DFT results

| Compound | Symmetry | Method | Remark | Pugh's ratio B/G | Longitudinal sound velocity [km/s] | Transverse acoustic velocity [km/s] | Mean acoustic wave velocity [km/s] | θ_Debye [K] | Amorphous limit of the lattice thermal conductivity [W m⁻¹ K⁻¹] |
|---|---|---|---|---|---|---|---|---|---|
| monoclinic Au6 Mg1 Mn1 | No. 12 | r²SCAN | metallic, and in good metals electrons carry most of the heat | 4.19 | 3.38 | 1.44 | 1.63 | 188 | 0.52 |